Computed values

Within r2SCAN+rVV10, the reaction Hf(NMe2)4 → Hf(NMe2)3* + NMe2* (Hf(NMe2)4 = tetrakis(dimethylamido)hafnium) at a full inhibitor layer of aniline (bound by aniline → C6H6N* + ½ H2; 2.7 per nm²) on pristine W(110) (1.48 nm² of surface per supercell) (remark: the inhibitors move aside, over an unknown barrier) is found to have a Bader charge of the reacting W atom at the transition state of 0.35 e, a Bader charge of the reacting Hf atom at the transition state of 2.43 e and a Bader charge of the reacting N atom at the transition state of -1.13 e.